Task: estimate the LDA result for LiF (Fm-3m).
Answer: shear modulus (Hill average) 62.08 GPa, Young's modulus (Hill average) 150.6 GPa, elastic constant C11 161.2 GPa, elastic constant C12 50.50 GPa, elastic constant C44 67.02 GPa and Poisson's ratio (Hill average) 0.213
Measurements on it find a shear modulus of 48 GPa (cubic, polycrystal, 293 K), a Young's modulus of 116 GPa (cubic, polycrystal, 293 K), a C11 of 112 GPa (rocksalt), a C12 of 42 GPa (rock-salt, single crystal, 293 K), a C44 of 63.5 GPa (NaCl structure, single crystal, 298 K, adiabatic, ultrasonic) and a Poisson's ratio of 0.22 (rocksalt, single crystal).